ZnAlPS [R3m] / DFT (PBEsol) (remark: without LO-TO splitting) / top optical phonon 454 cm⁻¹
Ta₃HfW₂ [P4/mmm] / HSE06 hybrid DFT / volume 17.9 Å³ per atom